{"formula": "HfTi6Sn", "sg": "Amm2, orthorhombic", "xc": "r²SCAN", "Sn 5p orbital occupancy per atom": 3.3, "centre of gravity of the occupied Sn 5p states with respect to the Fermi energy [eV]": -3.07}
{"formula": "Ni4Mo4O17(O2)", "sg": "P1, triclinic", "xc": "r2SCAN+U", "11 component of the elastic stiffness tensor in Voigt notation [GPa]": 80.6, "12 component of the elastic stiffness tensor in Voigt notation [GPa]": 26.7, "13 component of the elastic stiffness tensor in Voigt notation [GPa]": 22.0, "22 component of the elastic stiffness tensor in Voigt notation [GPa]": 124, "23 component of the elastic stiffness tensor in Voigt notation [GPa]": 31.2, "33 component of the elastic stiffness tensor in Voigt notation [GPa]": 114}
{"formula": "Sr4Pt9Al13", "sg": "P-6m2", "xc": "r²SCAN", "Pt 5d orbital occupancy per atom": 9.1, "centre of gravity of the occupied Pt 5d states with respect to the Fermi energy [eV]": -3.91, "Al 3p orbital occupancy per atom": 2.2, "centre of gravity of the occupied Al 3p states with respect to the Fermi energy [eV]": -3.56}
{"formula": "NiRu4Ir5", "sg": "P4/mmm, tetragonal", "xc": "r²SCAN", "400–700 nm absorption cross section per volume of a sphere in water in the small-particle limit [μm²/μm³]": 6.7, "700–1350 nm absorption cross section per volume of a sphere in water in the small-particle limit [μm²/μm³]": 1.9}